Simulation summary

According to vdW-DF-cx, TaFe4Pd (F-43m) (remark: doubtful: it includes the strain energy of another functional's geometry) has an E_form of -0.15 eV/atom.

At the vdW-DF-cx level, RuPtAl2 (P4/mmm) shows an E_form of -0.92 eV/atom.